Simulation summary

crystal  space group  system  method  remark  result
amorphous ternary oxide containing gallium and zinc in a mole ratio of 1 to 5  -  Zn atom (bonded to 5 O; to 4 O without the defect; 3.57 Å from the defect) at an O vacancy (charge 0; the missing O was bonded to 1 Ga and 2 Zn; nearest metals Zn at 1.6 Å, Zn at 1.6 Å, Ga at 1.6 Å, Zn at 3.2 Å and Zn at 3.4 Å)  LAK on r²SCAN geometries  such values missed their lab check; a learned potential made the glass  nuclear quadrupole coupling constant C_Q of ⁶⁷Zn -22.2 MHz
amorphous ternary oxide containing gallium and zinc in a mole ratio of 1 to 2  -  Zn atom (bonded to 4 O; 3.54 Å from the defect) at an O vacancy (charge 0; the missing O was bonded to 1 Ga and 3 Zn; nearest metals Zn at 1.7 Å, Zn at 1.8 Å, Zn at 1.9 Å, Ga at 3.0 Å and Zn at 3.2 Å)  r²SCAN  such values missed their lab check; a learned potential made the glass; includes a lasting rearrangement of the glass  nuclear quadrupole coupling constant C_Q of ⁶⁷Zn -41.3 MHz; quadrupole asymmetry parameter η 0.69
Ru(0001) (clean surface)  -  Hf atom (bonded to 4 O, and to Ru of the surface) of intact adsorbed Hf(OEt)4, coverage 0.63 per nm²  r²SCAN+rVV10  -  min. Hf-O bond distance 1.92 Å; longest Hf–O bond length 2.12 Å; length of the Hf-Ru bond to the substrate 2.61 Å; height above the topmost non-hydrogen atom of the adsorbate-free surface 2.3 Å
unmodified palladium (111)  -  ordered monolayer of the amine C4H11N (R-NH2 → RNH2*, R = butyl), 5.09 molecules per nm², 1 per cell  rev-vdW-DF2  r2SCAN+rVV10's magnetism here may be an artefact  tail gauche bond count 0 per cell; mean number of adsorbate–substrate bonds 1 per molecule; bond length between the molecule's anchoring N atom and the substrate Pd 2.19 Å
amorphous Ga2O3  -  O atom (bonded to 3 Ga at 1.82 to 2.06 Å), defect-free, quenched sample 8  r²SCAN with semicore states  such values missed their lab check; a learned potential made the glass  ¹⁷O QCC (C_Q) 6.18 MHz
MoN  Pnma  F migration by the interstitial mechanism  RPBE on rescaled r²SCAN geometries  not checked against measurements; the small cell strains the saddle, raising its energy  E$_{m}$ in the (100) plane (w/o ZPE) 1.95 eV; E$_{m}$ in the (100) plane (incl. r2SCAN ZPE) 1.93 eV
Mo$_{3}$Si  Pm-3n  Pd in solid solution, rich limits set by the pure elements or spontaneous vacancies, ignoring other compounds  optB86b-vdW on r²SCAN geometries  the same calculation in r2SCAN missed its lab check; this route is in doubt  Mo-rich equilibrium activation enthalpy of diffusion via V_Mo, with its most stable site as the zero of energy 5.22 eV; activation energy for Mo-vacancy-mediated diffusion at equilibrium under Si-rich conditions, referenced to the most stable site 3.55 eV
AlN  -  B–B defect pair (BAl–BAl), charge -1, spin 1/2, about C1 symmetry, nucleus: Al with 4 N at 1.89 to 1.92 Å, 3.1 Å from the atom with the most spin  DD-PBE0 on HSE06 geometries  this charge is never the stable one; the isotropic part lacks core polarization  ²⁷Al isotropic hyperfine coupling constant 24.7 MHz; ²⁷Al dipolar hyperfine coupling b (A$_{∥}$ = a$_{iso}$ + 2b) 1.58 MHz
amorphous phase of Y$_{2}$O$_{3}$  -  reaction Y-O + NH3 → Y-NH2 + H-O of one molecule with one Y-O bond, at one 2.44 Å bond picked as typical, with the attacked Y bonded to 6 O, and the leaving O to 4 Y at angles of 100°, 106° and 142° to the bond  transition-state theory on r²SCAN+rVV10  not checked against measurements; a learned potential made the glass; other bonds change too; may be several orders of magnitude too high; the search is unsure in glasses with a metal; the attacked bond doesn't fully break; counted from a lower form of the glass; no tunnelling or back reaction  lg r at 25 °C (reaction frequency r per bond in s⁻¹, gas uptake equilibrated at 1 bar) -19.5
4H-SiC  P6$_{3}$mc  Mo-for-Si substitution (MoSi), 4H polytype, charge +1, spin 1/2, on the quasi-cubic site of Si, about Cs symmetry, nucleus: Mo with 4 C at 1.97 to 2.01 Å, part of the defect and with the most spin  r²SCAN on HSE06 geometries  transition-metal guests' couplings missed their lab check; the orbital term is left out, and may be large  isotropic hyperfine coupling constant a$_{iso}$ of ⁹⁵Mo 52.9 MHz; molybdenum-95 axial hyperfine coupling b (A∥ = a + 2b) 22.7 MHz
m-ZrO$_{2}$  -  vacancy–Si defect pair (VO–SiZr), charge -1, spin 1/2, on the O site with 3 Zr at a mean 2.09 Å, about C1 symmetry, nucleus: Si with 2 O at 1.69 to 1.72 Å and 1 Zr at 2.77 Å, part of the defect and with the most spin  HSE  -  ∫(ρ↑ − ρ↓) dV over the atom's Voronoi cell 0.484 electrons; integrated s spin density inside the atomic PAW sphere 0.077 electrons; l = 1 component of the spin population in the atom's PAW sphere 0.161 electrons; d contribution to the site's PAW-sphere spin magnetisation 0.004 electrons
ZrSiO$_{4}$  I4$_{1}$/amd  N-for-O substitution (NO), net spin 1 μB at charge 0 and 0 μB at charge -1  DD-r²SCAN  such barriers missed their lab check, and real ones can be far lower  classical barrier for electron capture at charge state 0 (configuration-coordinate diagram) 2.16 eV; Marcus activation energy for electron capture by the defect in charge state 0 1.82 eV; ΔE$_{b}$ for hole capture, q = -1 (classical, from potential energy curves along the configuration coordinate) 0.78 eV; Marcus barrier height for hole trapping at the defect with charge -1 0.73 eV